| Compound | Space group | Case | Theory | Volume [Å³ per atom] |
|---|---|---|---|---|
| Sr₂CuO₄ | I4/mmm, No. 139 | under an applied pressure of 16 GPa | r²SCAN+D3(BJ) | 11.6 |
| Ni2GeO4 | Fd-3m | at 12 GPa | HSE12s | 9.4 |
| YAuGa | P63/mmc | - | BEEF-vdW | 21.3 |
| NbCuAg | P6₃/mmc, No. 194 | - | MACE-MPA-0 (machine-learned potential) | 15.6 |